crystal	symmetry	case	functional	remark	²⁷Al isotropic hyperfine coupling constant [MHz]	²⁷Al anisotropic hyperfine constant b (A∥ = a + 2b) [MHz]
wurtzite AlN	P63mc	Zr on Al's site next to a vacancy of N, charge 0, spin 1, about Cs symmetry, nucleus: Al with 4 N at 1.88 to 1.90 Å, 3.31 Å from the atom with the most spin, mean of 2 alike	PBEsol on HSE06 geometries	the isotropic part lacks core polarization	5.60	0.60
alpha-Al2O3	-	pair made of substitutional Mg on the Al site and substitutional Zr on the Al site, charge -1, spin 1/2, about C1 symmetry, nucleus: Al with 6 O at 1.84 to 2.01 Å, 3.52 Å from the atom with the most spin	PBEsol on HSE06 geometries	the isotropic part lacks core polarization	27.7	1.45